| Formula | Space group | Theory | Calculated energy gap [eV] |
|---|---|---|---|
| B14C12N13 | P-3 | HSE06 | 1.1 |